PBEsol predicts that the (110) surface of zinc blende aluminum nitride (6.2 Å film) has an electron affinity (EA) of 3.31 eV. As measured, AlN (phase not stated) has an electron affinity of 1.9 eV (clean surface, approximate).
r2SCAN predicts that the (110) surface of D03 Cu3Al (6.2 Å film) (remark: doubtful: it includes the strain energy of another functional's geometry) has a surface energy per unit area of 1.60 J/m².